Simulation summary

At the r2SCAN-D4//ωB97X-D3(BJ) level, the gas-phase reaction MoCp2 + SiH3NHSiH3 → MoH(N(SiH3)2)Cp2 (second reactant: a molecular model of an imide bridge; surface modeled: silicon nitride) (remark: not checked against measurements) shows a 298 K activation enthalpy for the singlet channel measured from the separated-reactant asymptote of 32.5 kJ mol⁻¹.
At the CCSD(T)//ωB97X-D3(BJ) level, the gas-phase formation of MoF₄ and HCl from MoClF₃ and HF by protonolysis (remark: the same calculation in ωB97M-V missed its lab check on activation energies; its basis overbinds saddles with such heavy atoms, so the barrier is probably too low) shows a 298 K activation enthalpy for the triplet channel measured from the separated-reactant asymptote of 35.2 kJ mol⁻¹.
At the PBE0-D3(BJ)//ωB97X-D3(BJ) level, the gas-phase protolysis Al(CH3)2I + HI → Al(CH3)I2 + CH4 (remark: the same calculation in ωB97M-V missed its lab check on activation energies) shows a 298 K activation enthalpy for the singlet channel measured from the separated-reactant asymptote of -3.6 kJ mol⁻¹.
At the r2SCAN-D4//ωB97X-D3(BJ) level, the vapor-phase conversion of Zn(C₂H₅)₂ and CH₃ into Zn(C₂H₄)(C₂H₅) and CH₄ by an abstraction mechanism (remark: the same calculation in ωB97M-V missed its lab check on activation energies) shows an enthalpic barrier at 298 K from infinitely separated reactants along the doublet reaction path of 24.9 kJ mol⁻¹.
At the PW6B95-D3(BJ)//ωB97X-D3(BJ) level, the gas-phase protolysis MoH2Cp2 + (CH3)3CNH2 → MoH((CH3)3CNH)Cp2 + H2 (remark: the same calculation in ωB97M-V missed its lab check on activation energies) shows a 298 K activation enthalpy for the singlet channel measured from the separated-reactant asymptote of 271.4 kJ mol⁻¹.
At the r2SCAN-D4//ωB97X-D3(BJ) level, the gas-phase ligand exchange RhCl3 + Si(CH3)3(N(CH3)2) → Rh(N(CH3)2)Cl2 + SiCl(CH3)3 (remark: not checked against measurements; a ground state's spin is unsure) shows a 298 K activation enthalpy for the singlet channel measured from the separated-reactant asymptote of -102.5 kJ mol⁻¹.
At the PBE0-D3(BJ)//ωB97X-D3(BJ) level, the gas-phase ligand exchange MoH2(EtCp)2 + SiH2Cl2 → MoH(EtCp)2Cl + SiH3Cl (remark: not checked against measurements) shows a 298 K activation enthalpy for the singlet channel measured from the separated-reactant asymptote of 110.3 kJ mol⁻¹.
At the r2SCAN-D4//ωB97X-D3(BJ) level, the gas-phase formation of Ni(CH₂CHCH₂)(CH₃S) and CH₃CHCH₂ from Ni(CH₂CHCH₂)₂ and CH₃SH by protonolysis (remark: the same calculation in ωB97M-V missed its lab check on activation energies; the saddle lies below the separated products) shows a 298 K activation enthalpy for the singlet channel measured from the separated-reactant asymptote of 7.3 kJ mol⁻¹.
At the ωB97M-V//ωB97X-D3(BJ) (ωB97X-V for some structures) level, the gas-phase silylation Ni(tmeda)Cl2 + SiH2Cl2 → Ni(SiHCl2)(tmeda)Cl + HCl (tmeda: tetramethylethylenediamine) (remark: not checked against measurements) shows a 298 K activation enthalpy for the triplet channel measured from the separated-reactant asymptote of 129.9 kJ mol⁻¹.
At the r2SCAN-D4//ωB97X-D3(BJ) level, the gas-phase addition of HBr to WO₂Cl₂ to form WO(OH)BrCl₂ (remark: not checked against measurements; part of the path wasn't followed, so the barrier may be higher) shows a 298 K activation enthalpy for the singlet channel measured from the separated-reactant asymptote of 19.9 kJ mol⁻¹.
According to ωB97M-V//ωB97X-D3(BJ) (ωB97X-V for some structures), WF₆ + In(CH₃)₃ → W(CH₃)F₅ + In(CH₃)₂F (gas-phase ligand exchange) (remark: not checked against measurements; the saddle lies below the separated products) has a 298 K activation enthalpy for the singlet channel measured from the separated-reactant asymptote of 52.0 kJ mol⁻¹.
According to PW6B95-D3(BJ)//ωB97X-D3(BJ), the gas-phase formation of SnH₂ and HCl from SnHCl and H₂ by protonolysis (remark: the same calculation in ωB97M-V missed its lab check on activation energies; the saddle lies below the separated products) has a 298 K activation enthalpy for the singlet channel measured from the separated-reactant asymptote of 107.2 kJ mol⁻¹.
According to r2SCAN-D4//ωB97X-D3(BJ), the gas-phase ligand exchange VOCl3 + SiH2I2 → VOCl2I + SiH2ClI (remark: not checked against measurements) has a 298 K activation enthalpy for the singlet channel measured from the separated-reactant asymptote of 93.2 kJ mol⁻¹.
At the r2SCAN-D4//ωB97X-D3(BJ) level, the gas-phase protolysis PtClF(CO)2 + HF → PtF2(CO)2 + HCl (remark: the same calculation in ωB97M-V missed its lab check on activation energies) shows a 298 K activation enthalpy for the singlet channel measured from the separated-reactant asymptote of 63.1 kJ mol⁻¹.
According to CCSD(T)//ωB97X-D3(BJ), the gas-phase formation of AlBrCl₂ and HCl from AlCl₃ and HBr by protonolysis (remark: the same calculation in ωB97M-V missed its lab check on activation energies; the saddle lies below the separated products; its basis overbinds saddles with such heavy atoms, so the barrier is probably too low) has a 298 K activation enthalpy for the singlet channel measured from the separated-reactant asymptote of -7.2 kJ mol⁻¹.
At the PBE0-D3(BJ)//ωB97X-D3(BJ) level, the gas-phase abstraction Ir(Me-amd)(CO)₂ + CH₃ → Ir(CH₃NC(CH₂)NCH₃)(CO)₂ + CH₄ (Me-amd: N,N'-dimethylacetamidinate) (remark: the same calculation in ωB97M-V missed its lab check on activation energies) shows an enthalpic barrier at 298 K from infinitely separated reactants along the doublet reaction path of 23.8 kJ mol⁻¹.
According to PW6B95-D3(BJ)//ωB97X-D3(BJ), the gas-phase ligand exchange TiH(CH3)Cp2 + SiH4 → TiH2Cp2 + SiH3CH3 (remark: not checked against measurements) has a 298 K activation enthalpy for the singlet channel measured from the separated-reactant asymptote of 48.4 kJ mol⁻¹.
At the PW6B95-D3(BJ)//ωB97X-D3(BJ) level, the gas-phase abstraction by F from the nickel complex Ni(tmeda)Cl₂, yielding Ni(CH₃N(CH₃)CH₂CHN(CH₃)CH₃)Cl₂ and HF (tmeda: tetramethylethylenediamine) (remark: the same calculation in ωB97M-V missed its lab check on activation energies; spin-contaminated; part of the path wasn't followed, so the barrier may be higher) shows an enthalpic barrier at 298 K from infinitely separated reactants along the doublet reaction path of -120.1 kJ mol⁻¹.
According to CCSD(T)//ωB97X-D3(BJ), the gas-phase formation of TiBrF₃ and HF from TiF₄ and HBr by protonolysis (remark: the same calculation in ωB97M-V missed its lab check on activation energies; its basis overbinds saddles with such heavy atoms, so the barrier is probably too low) has a 298 K activation enthalpy for the singlet channel measured from the separated-reactant asymptote of 48.4 kJ mol⁻¹.
According to r2SCAN-D4//ωB97X-D3(BJ), oxygen atom transfer between IrCl(CO)₃ and N₂O to give IrOCl(CO)₃ and N₂ in the gas phase (remark: the same calculation in ωB97M-V missed its lab check on activation energies; part of the path wasn't followed, so the barrier may be higher; a far lower saddle may exist) has a 298 K activation enthalpy for the singlet channel measured from the separated-reactant asymptote of 185.0 kJ mol⁻¹.
According to r2SCAN-D4//ωB97X-D3(BJ), the gas-phase oxidative addition MoHCp(CO)2 + CH3OH → MoH2(CH3O)Cp(CO)2 (remark: the same calculation in ωB97M-V missed its lab check on activation energies) has a 298 K activation enthalpy for the singlet channel measured from the separated-reactant asymptote of -10.9 kJ mol⁻¹.
At the PBE0-D3(BJ)//ωB97X-D3(BJ) level, the gas-phase oxidative addition IrH(PF3)3 + CH3OH → IrH2(CH3O)(PF3)3 (remark: the same calculation in ωB97M-V missed its lab check on activation energies; the saddle lies below the product; strong spin-orbit coupling is left out) shows a 298 K activation enthalpy for the singlet channel measured from the separated-reactant asymptote of 86.6 kJ mol⁻¹.
According to PW6B95-D3(BJ)//ωB97X-D3(BJ), the gas-phase reaction HfCp2Cl2 + Si(NH2)4 → Hf(NH2)CpCl2 + Si(NH2)3(cyclo[CHCHCHCHCH]) (second reactant: a molecular model of an amino group; surface modeled: silicon nitride) (remark: not checked against measurements; the saddle lies below the separated products; another of the model's groups binds in the highest saddle, which may lie too low) has a 298 K activation enthalpy for the singlet channel measured from the separated-reactant asymptote of 105.1 kJ mol⁻¹.
At the r2SCAN-D4//ωB97X-D3(BJ) level, the vapor-phase conversion of Ti(CH₃)Cl₃ and CH₃ into Ti(CH₂)Cl₃ and CH₄ by an abstraction mechanism (remark: the same calculation in ωB97M-V missed its lab check on activation energies) shows an enthalpic barrier at 298 K from infinitely separated reactants along the doublet reaction path of 16.3 kJ mol⁻¹.